Simulation summary

1. ScAu2Al [Fm-3m, cubic]: PBEsol density of states within about 0.4 eV of the Fermi energy 0.410 states/eV per atom